Simulation summary

crystal, system, theory, remark, result
PO* → O* + P* on Rh(211), -, harmonic transition-state theory on optB88-vdW//rev-vdW-DF2, the same calculation in rev-vdW-DF2 missed its lab check on barriers, "log10(kf/s⁻¹) at 200 °C 3.1; log10(kf/s⁻¹) at 300 °C 4.8; log10(kf/s⁻¹) at 400 °C 5.9; 300 °C reverse rate constant per site at unit coverages, log10(k/s⁻¹) 3.8"
Mo(CH3C(CH2)(CH3)N)((CH3)3CN)* → Mo((CH3)3CN)* + CH3C(CH2)(CH3)N* on the Mo(321) surface, -, harmonic transition-state theory on r2SCAN+rVV10//rev-vdW-DF2, the same calculation in rev-vdW-DF2 missed its lab check on barriers, "log10(kf/s⁻¹) at 200 °C -2.9; log10(kf/s⁻¹) at 300 °C -0.1; log10(kf/s⁻¹) at 400 °C 1.8; 300 °C reverse rate constant per site at unit coverages, log10(k/s⁻¹) 2.1"
the reaction SiI4* → SiI3* + I* on Si-terminated tetragonal MoSi2(112), -, harmonic transition-state theory on optB88-vdW//rev-vdW-DF2, the same calculation in rev-vdW-DF2 missed its lab check on barriers; an adsorbate has partly split; the saddle is mainly another motion than the bond's breaking, log10(kf/s⁻¹) at 200 °C 5.8; log10(kf/s⁻¹) at 300 °C 7.0; log10(kf/s⁻¹) at 400 °C 7.8
C2H2* dissociation to 2 CH* on the Si/Ti termination of Ti5Si3(0001), -, harmonic transition-state theory on r2SCAN+rVV10//rev-vdW-DF2, "the same calculation in rev-vdW-DF2 missed its lab check on barriers; run without spin, with rev-vdW-DF2's change with spin added; the program warned about an electronic state; the saddle has no imaginary mode on a rigid slab; the barrier may be too low, as DFT didn't follow the whole path", "log10(kf/s⁻¹) at 200 °C -5.7; log10(kf/s⁻¹) at 300 °C -2.3; log10(kf/s⁻¹) at 400 °C 0.1; 300 °C reverse rate constant per site at unit coverages, log10(k/s⁻¹) -0.6"
the reaction Al(Me-amd)(CH3)2* → Al(CH3)2* + Me-amd* on Ni(111), "Me-amd: N,N'-dimethylacetamidinate", harmonic transition-state theory on optB88-vdW//rev-vdW-DF2, the same calculation in rev-vdW-DF2 missed its lab check on barriers, "log10(kf/s⁻¹) at 200 °C 9.1; log10(kf/s⁻¹) at 300 °C 9.8; log10(kf/s⁻¹) at 400 °C 10.3; 300 °C reverse rate constant per site at unit coverages, log10(k/s⁻¹) 11.2; log10 of the reaction probability per incident gas molecule at 300 °C 0.0"
CH2C(CH2)CH2O(ads) → CH2C(CH2)CHO(ads) + H(ads) on the Ru(10-11) surface, -, harmonic transition-state theory on rev-vdW-DF2, this method missed its lab check on barriers; the saddle is mainly another motion than the bond's breaking, "log10(kf/s⁻¹) at 200 °C 9.0; log10(kf/s⁻¹) at 300 °C 9.6; log10(kf/s⁻¹) at 400 °C 10.1; 300 °C reverse rate constant per site at unit coverages, log10(k/s⁻¹) 3.1"
formation of Al(N(CH3)2)2Cl* and Rh(PF3)2* from Al(N(CH3)2)2* and RhCl(PF3)2* on the Al/Rh termination of RhAl(110), -, harmonic transition-state theory on optB88-vdW//rev-vdW-DF2, "the same calculation in rev-vdW-DF2 missed its lab check on barriers; only an estimate, as no saddle converged; further bonds break past the saddle", "log10 of the forward rate coefficient in s⁻¹ per surface site at 200 °C, for unit coverages of the reactants 0.5; log10 of the forward rate coefficient in s⁻¹ per surface site at 300 °C, for unit coverages of the reactants 2.7; log10 of the forward rate coefficient in s⁻¹ per surface site at 400 °C, for unit coverages of the reactants 4.3; 300 °C reverse rate constant per site at unit coverages, log10(k/s⁻¹) -6.7"
CH2CH* → CH2* + CH* on Si-terminated Mo5Si3(110), -, harmonic transition-state theory on r2SCAN+rVV10//rev-vdW-DF2, the same calculation in rev-vdW-DF2 missed its lab check on barriers, "log10(kf/s⁻¹) at 200 °C 3.4; log10(kf/s⁻¹) at 300 °C 5.1; log10(kf/s⁻¹) at 400 °C 6.3; 300 °C reverse rate constant per site at unit coverages, log10(k/s⁻¹) 2.7"
the reaction CH2* → CH* + H* on Al-terminated Al3Ta(110), -, harmonic transition-state theory on rev-vdW-DF2, this method missed its lab check on barriers, "log10(kf/s⁻¹) at 200 °C 4.9; log10(kf/s⁻¹) at 300 °C 6.4; log10(kf/s⁻¹) at 400 °C 7.4; 300 °C reverse rate constant per site at unit coverages, log10(k/s⁻¹) 11.0"
the reaction CF4* → CF3* + F* on Ir(211), -, harmonic transition-state theory on optB88-vdW//rev-vdW-DF2, "the same calculation in rev-vdW-DF2 missed its lab check on barriers; the barrier may be too low, as DFT didn't follow the whole path", "log10(kf/s⁻¹) at 200 °C -2.3; log10(kf/s⁻¹) at 300 °C 0.5; log10(kf/s⁻¹) at 400 °C 2.5; 300 °C reverse rate constant per site at unit coverages, log10(k/s⁻¹) -8.1; log10 of the reaction probability per incident gas molecule at 300 °C -12.0"
dissociation of adsorbed NH into adsorbed H and N on the Ni-terminated δ-Ni2Si(100) surface (lattice parameters b < a < c), -, harmonic transition-state theory on rev-vdW-DF2, this method missed its lab check on barriers, "log10(kf/s⁻¹) at 200 °C -0.4; log10(kf/s⁻¹) at 300 °C 2.0; log10(kf/s⁻¹) at 400 °C 3.8; 300 °C reverse rate constant per site at unit coverages, log10(k/s⁻¹) 5.5"
CHCHCHCHCHC* → CHCHCHCHC* + CH* step on the Al-terminated (110) facet of γ-TiAl, -, harmonic transition-state theory on RPBE//rev-vdW-DF2, -, "log10(kf/s⁻¹) at 200 °C 5.7; log10(kf/s⁻¹) at 300 °C 6.9; log10(kf/s⁻¹) at 400 °C 7.9; 300 °C reverse rate constant per site at unit coverages, log10(k/s⁻¹) -0.8"
elementary step *Al(CH3CH(CH2)CH3)2F → *Al(CH3CH(CH2)CH3)2 + *F over the Al-terminated Al3Ti (110) facet, -, harmonic transition-state theory on RPBE//rev-vdW-DF2, "only an estimate, as no saddle converged", "log10(kf/s⁻¹) at 200 °C 8.6; log10(kf/s⁻¹) at 300 °C 9.4; log10(kf/s⁻¹) at 400 °C 10.0; 300 °C reverse rate constant per site at unit coverages, log10(k/s⁻¹) 9.9; log10 of the reaction probability per incident gas molecule at 300 °C -8.1"
reaction Mo((CH3)3CN)2(N(CH3)2)2* → Mo((CH3)3CN)2(N(CH3)2)* + N(CH3)2* on Si-terminated Mo3Si(110), -, harmonic transition-state theory on optB88-vdW//rev-vdW-DF2, "the same calculation in rev-vdW-DF2 missed its lab check on barriers; the barrier may be far too high, as the path may not begin at the reactant's lowest pose", "log10(kf/s⁻¹) at 200 °C 6.5; log10(kf/s⁻¹) at 300 °C 7.7; log10(kf/s⁻¹) at 400 °C 8.6; 300 °C reverse rate constant per site at unit coverages, log10(k/s⁻¹) 0.1; log10 of the reaction probability per incident gas molecule at 300 °C 0.0"
reaction Ta(N(CH3)2)(NH)* + H* → Ta(NH)* + HN(CH3)2* on N-terminated ε-TaN(10-11), -, harmonic transition-state theory on RPBE//rev-vdW-DF2, "the saddle is only one stage's, and another may be higher; DFT didn't follow the whole path", "log10 of the forward rate coefficient in s⁻¹ per surface site at 200 °C, for unit coverages of the reactants -7.7; log10 of the forward rate coefficient in s⁻¹ per surface site at 300 °C, for unit coverages of the reactants -3.9; log10 of the forward rate coefficient in s⁻¹ per surface site at 400 °C, for unit coverages of the reactants -1.3; 300 °C reverse rate constant per site at unit coverages, log10(k/s⁻¹) 3.9"
adsorbed-state dissociation Al(CH3CH(CH2)CH3)I2* → AlI2* + CH3CH(CH2)CH3* on Al3Sc(111) terminated by both Al and Sc, -, harmonic transition-state theory on rev-vdW-DF2, this method missed its lab check on barriers, "log10(kf/s⁻¹) at 200 °C 0.1; log10(kf/s⁻¹) at 300 °C 2.2; log10(kf/s⁻¹) at 400 °C 3.8; 300 °C reverse rate constant per site at unit coverages, log10(k/s⁻¹) 6.7; log10 of the reaction probability per incident gas molecule at 300 °C 0.0"
C2H6(ads) → C2H5(ads) + H(ads) on Si-terminated NiSi2(111), -, harmonic transition-state theory on rev-vdW-DF2, this method missed its lab check on barriers, "log10(kf/s⁻¹) at 200 °C -3.5; log10(kf/s⁻¹) at 300 °C -1.0; log10(kf/s⁻¹) at 400 °C 0.8; 300 °C reverse rate constant per site at unit coverages, log10(k/s⁻¹) -3.5; log10 of the reaction probability per incident gas molecule at 300 °C -13.3"
CH3Br* → CH3* + Br* on N/Ti-terminated TiN(100), -, harmonic transition-state theory on RPBE//rev-vdW-DF2, "the reactant is unbound in this method, so this means little", log10(kf/s⁻¹) at 200 °C 10.2; log10(kf/s⁻¹) at 300 °C 10.8; log10(kf/s⁻¹) at 400 °C 11.2
reaction Cu(cod)* → Cu* + cod* on Cu(111), "cod: 1,5-cyclooctadiene", harmonic transition-state theory on RPBE//rev-vdW-DF2, -, "log10(kf/s⁻¹) at 200 °C 4.2; log10(kf/s⁻¹) at 300 °C 5.7; log10(kf/s⁻¹) at 400 °C 6.8; 300 °C reverse rate constant per site at unit coverages, log10(k/s⁻¹) 12.6"